The reaction [C6H5N]H* + AlEt3 → [C6H5N]AlEt2* + C2H6 (AlEt3 = triethylaluminium) at a full inhibitor layer of aniline (bound by aniline → C6H6N* + ½ H2; 5.4 per nm²) on bare Cu(111) (1.48 nm² cell) was studied in optB88-vdW//r²SCAN+rVV10 (remark: not checked against measurements; a lower path may exist; from a constrained structure, not a true saddle), where its transition-state energy relative to the separated reactants equals 5.00 eV and its activation energy from the adsorbed state equals 5.71 eV.

The reaction SiH3(NSi2H6) → SiH2(NSi2H6)* + H* at a full inhibitor layer of butanethiol (bound by BuSH → C4H9S* + ½ H2; 5.6 per nm²), less one molecule per cell, on TiN(100) (clean surface) (1.78 nm² surface unit cell) was studied in r²SCAN+rVV10 (remark: not checked against measurements; the reference layer relaxed to a lower form), where its transition-state energy relative to the separated reactants equals 1.18 eV, its ETS(inhibited) − ETS(uninhibited), each at its best site equals 2.05 eV and its ΔEr for forming the adsorbed products from the non-interacting reactants equals 0.10 eV.